Computed values

When a (100)-oriented surface of Au3In4Sn2 (I-4m2) (9.3 Å film) is calculated with HSEsol, the D(E) averaged from about 0.2 eV below to about 0.2 eV above EF is 0.341 states/eV per atom.
We ran DFT-LDA on V substituting for Zn in stannite Cu2ZnGeS4 (I-42m) (1 in 4) (remark: doubtful: it includes the strain energy of another functional's geometry) and found that its energy of substitution is 0.61 eV.
When a (11-20)-oriented surface of NaAg2TlSe2 (P-3m1) (11.1 Å film) is calculated with HSE06 hybrid DFT, the calculated band-gap energy is 1.22 eV.
We ran r2SCAN meta-GGA on ordered CdSn0.5Si0.5As2 (I-4) and found that its formation enthalpy is -0.20 eV atom⁻¹.
When a (010) thin film of TaPd6Cu5 (about 12 Å thick ({110} on the underlying tetragonal axes), with Au for the outermost Cu) is calculated with HISS, the D(E) averaged from about 0.2 eV below to about 0.2 eV above EF is 0.215 states/eV per atom.
When cadmium substituting for scandium in YSc2Al3N6 (P-3m1) (1 in 8) is calculated with r2SCAN meta-GGA, the cell length a is 3.081 Å, the unit cell dimension c is 15.19 Å, the ⟨d⟩ from the doped site to its 6 NNs is 2.313 Å and the ΔV/V (per-atom volumes) is 0.662 %.
We ran HSE06 hybrid DFT on a (11-20)-oriented surface of ordered Sn0.2Ge0.8Se0.8Te0.2 (R3m) (8.0 Å film) and found that its calculated direct band gap is 1.322 eV.
When the (110) surface of TaRhCoZn (F-43m) (8.5 Å film) is calculated with optPBE-vdW, the D(E) averaged from about 0.2 eV below to about 0.2 eV above EF is 0.647 states/eV per atom and the largest single-site spin moment (m_max) is 0.000 μ_B.
We ran r2SCAN meta-GGA on a neutral antimony-on-aluminum antisite in ordered In0.5Al0.5As0.5Sb0.5 (R3m) (28-atom cell) and found that its average outward movement of the atoms coordinating the defect site is 0.276 Å and its maximum host-atom displacement is 0.307 Å.
We ran HSE06 hybrid DFT on a (010)-oriented surface of V2Ti2O7 (C2/m) (12.8 Å film) and found that its magnetic moment is 0.36 μ_B/atom.
When 15R-ZnS is calculated with r2SCAN meta-GGA, the cell length a is 3.807 Å and the unit cell dimension c is 46.81 Å. When it is measured, a = 3.82, c = 46.8 Å (15R, hexagonal axes).
When Cu substituting for Mg (site 2 of 2) in Mg2Cd3Zn3S8 (Pm) (1 in 4) is calculated with r2SCAN+D3(BJ)-ATM (remark: doubtful: it includes the strain energy of another functional's geometry), the energy of substitution is 3.48 eV.
We ran HSE06 hybrid DFT on a (10-10) film of TaW6 (about 10 Å thick ({541} on the underlying cubic axes), with Re for the outermost W) and found that its calculated band-gap energy is 0.00 eV.
When Ba4Nb2O9 (P63/m) is calculated with SCAN (remark: doubtful: it includes the strain energy of another functional's geometry), the formation enthalpy is -3.14 eV atom⁻¹.
We ran vdW-DF3-opt2 on antimony substituting for silicon in MgPtSi (Pnma) (1 in 16) and found that its D(E) averaged from about 0.4 eV below to about 0.4 eV above EF is 0.302 states/eV per atom.
When lithium substituting for mercury in ordered Hg0.25Zn0.75S0.75Te0.25 (Cm) (1 in 4) is calculated with DD-r2SCANH, the calculated occupied-unoccupied gap is 0.000 eV.